First-principles data

ZnCdN12 [P1] | LAK (remark: doubtful: it includes the strain energy of another functional's geometry) | energy of mixing from ZnN6 and CdN6 in the C2 structure 11.51 meV/atom